We ran RPBE//rev-vdW-DF2 on the reaction Rh(MeCp)(chd)* → Rh(cyclo[C(CH2)CHCHCHCH])(chd)* + H* on Rh(111) precovered with 1.3 (MeCp) per nm² (1.57 nm² cell, chd: 1,3-cyclohexadiene) and found that its transition-state destabilization relative to the clean surface, both energies referenced to the gas (positive = less stable) is 0.45 eV.

We ran optB88-vdW//rev-vdW-DF2 on the reaction MoOCl4* → MoOCl3* + Cl* on Mo(110) precovered with 14.3 Al per nm² (1.12 nm² cell) (remark: the same calculation in rev-vdW-DF2 missed its lab check on clean surfaces' barriers; the clean surface's value is doubtful) and found that its transition-state destabilization relative to the clean surface, both energies referenced to the gas (positive = less stable) is 1.90 eV.

When the reaction Ni(EtCp)2* → Ni(EtCp)* + (EtCp)* on Al/Ni-terminated NiAl(110) precovered with 7.3 CH3 per nm² (1.64 nm² surface supercell) is calculated with r2SCAN+rVV10//rev-vdW-DF2 (remark: the same calculation in rev-vdW-DF2 missed its lab check on clean surfaces' barriers; the barrier may be too high, as the path starts above the reactants' lowest state; a lower path, on which other bonds change too, may exist; the clean surface's value is doubtful), the transition-state destabilization relative to the clean surface, both energies referenced to the gas (positive = less stable) is 1.97 eV.

We ran RPBE//rev-vdW-DF2 on the cleavage of H2O* into OH* and H* on the (0001) face of ruthenium predosed with 1.9 chd per square nanometre (1.59 nm² cell, chd: 1,3-cyclohexadiene) (remark: the clean surface's cell may differ in width) and found that its transition-state destabilization relative to the clean surface, both energies referenced to the gas (positive = less stable) is -0.04 eV.

When the reaction AlI3* → AlI2* + I* on Al/Sc-terminated Al3Sc(111) precovered with 4.3 N(CH3)2 per nm² (1.16 nm² cell) is calculated with r2SCAN+rVV10//rev-vdW-DF2 (remark: the same calculation in rev-vdW-DF2 missed its lab check on clean surfaces' barriers; the layer rearranges into a higher form than its reference, and a lower one may exist; it binds differently on the clean surface), the transition-state destabilization relative to the clean surface, both energies referenced to the gas (positive = less stable) is 2.45 eV.

When the reaction AlH3(N(CH3)3)* → AlH3* + N(CH3)3* on Ir(111) precovered with 1.9 hfac per nm² (1.61 nm² cell, hfac: hexafluoroacetylacetonate) is calculated with r2SCAN+rVV10//rev-vdW-DF2 (remark: the same calculation in rev-vdW-DF2 missed its lab check on clean surfaces' barriers; the barrier may be too high, as the path starts above the reactants' lowest state; only an estimate, as no saddle converged; the clean surface's value is doubtful; the clean surface's cell may differ in width; further bonds break past the saddle), the transition-state destabilization relative to the clean surface, both energies referenced to the gas (positive = less stable) is 0.09 eV.

When Si2H6* + Cl* → SiH3SiH2* + HCl* on Ni/Si-terminated NiSi(111) with 6.9 Cl/nm² precoverage (1.16 nm² surface supercell) is calculated with RPBE//rev-vdW-DF2 (remark: the surface itself rearranges; it binds differently on the clean surface), the transition-state destabilization relative to the clean surface, both energies referenced to the gas (positive = less stable) is 1.44 eV.

We ran rev-vdW-DF2 on cleavage of TaBr5* into TaBr4* + Br* on an Al3Ta(110) slab terminated by Al and pre-covered by 3.6 CH3CH(CH2)CH3 per nm² (1.4 nm² surface supercell) (remark: this method missed its lab check on clean surfaces' barriers; the layer rearranges into a higher form than its reference, and a lower one may exist; it binds differently on the clean surface) and found that its transition-state destabilization relative to the clean surface, both energies referenced to the gas (positive = less stable) is 2.30 eV.

When the reaction Al(CH3CH(CH2)CH3)3* → Al(CH3CH(CH2)CH3)2* + CH3CH(CH2)CH3* on Al-terminated RuAl(100) precovered with 1.9 CH3CH(CH2)CH3 per nm² (1.61 nm² cell) is calculated with rev-vdW-DF2 (remark: this method missed its lab check on clean surfaces' barriers; the clean surface was searched harder than the layer), the transition-state destabilization relative to the clean surface, both energies referenced to the gas (positive = less stable) is 0.09 eV.

When the reaction SiH4* → SiH3* + H* on Co/Si-terminated CoSi(100) precovered with 1.3 iPr-amd per nm² (1.56 nm² cell, iPr-amd: N,N'-diisopropylacetamidinate) is calculated with r2SCAN+rVV10//rev-vdW-DF2 (remark: the same calculation in rev-vdW-DF2 missed its lab check on clean surfaces' barriers; the saddle has no imaginary mode on a rigid slab; the saddle is mainly another motion than the bond's breaking; the slab's lower magnetic state isn't used; the clean surface's value is doubtful; the clean surface's cell may differ in width), the transition-state destabilization relative to the clean surface, both energies referenced to the gas (positive = less stable) is -0.13 eV.

We ran RPBE//rev-vdW-DF2 on Si3H8* → SiH3SiH2SiH2* + H* over Si-terminated CoSi2(111) in the presence of 0.7 iPr-DAD per nm² (1.49 nm² cell, iPr-dad: 1,4-diisopropyl-1,4-diazabutadiene) (remark: the clean surface's cell may differ in width; the clean surface's value is doubtful) and found that its transition-state destabilization relative to the clean surface, both energies referenced to the gas (positive = less stable) is 0.28 eV.

When HCl(ad) → Cl(ad) + H(ad) on the Si-terminated Mo3Si(110) slab pre-dosed with 8.9 C per nm² (1.35 nm² surface supercell) is calculated with optB88-vdW//rev-vdW-DF2 (remark: the same calculation in rev-vdW-DF2 missed its lab check on clean surfaces' barriers; the surface itself rearranges; may include a further rebuilding of the surface; the clean surface's value is doubtful), the transition-state destabilization relative to the clean surface, both energies referenced to the gas (positive = less stable) is 0.17 eV.

We ran r2SCAN+rVV10//rev-vdW-DF2 on the decomposition of surface-bound SiH3CH3 to surface-bound SiH2CH3 and H on Si-terminated IrSi(011) (b < a < c) bearing an Si precoverage of 7.6 per nm² (1.57 nm² surface supercell) (remark: the same calculation in rev-vdW-DF2 missed its lab check on clean surfaces' barriers; the clean surface's value is doubtful) and found that its transition-state destabilization relative to the clean surface, both energies referenced to the gas (positive = less stable) is 0.22 eV.

We ran RPBE//rev-vdW-DF2 on the reaction SiH3SiH2* → SiH3* + SiH2* on Ni-terminated δ-Ni2Si(100) (axes b < a < c) precovered with 13.4 Si per nm² (1.05 nm² surface supercell) (remark: the surface itself rearranges; the clean surface was searched harder than the layer; the clean surface's value is doubtful) and found that its transition-state destabilization relative to the clean surface, both energies referenced to the gas (positive = less stable) is 2.52 eV.

We ran optB88-vdW//rev-vdW-DF2 on the reaction SiH2Cl2* → SiHCl2* + H* on Si-terminated PtSi(011) (axes b < a < c) precovered with 3.8 CH2CHCH2 per nm² (1.58 nm² cell) (remark: the same calculation in rev-vdW-DF2 missed its lab check on clean surfaces' barriers; it binds differently on the clean surface) and found that its transition-state destabilization relative to the clean surface, both energies referenced to the gas (positive = less stable) is 0.30 eV.

When dissociation of adsorbed Si2H6 into SiH3SiH2* and H* on Si-terminated MoSi2(112) (tetragonal phase) bearing 4.0 PF3 per nm² (1.24 nm² surface supercell) is calculated with RPBE//rev-vdW-DF2 (remark: the layer has a lower arrangement that the search missed; the surface itself rearranges; counts from the reactant's rearranged layer; the top may be too high, as its layer is in a higher form than the reactant's; the search may have missed a lower arrangement of the layer; it binds differently on the clean surface), the transition-state destabilization relative to the clean surface, both energies referenced to the gas (positive = less stable) is 0.22 eV.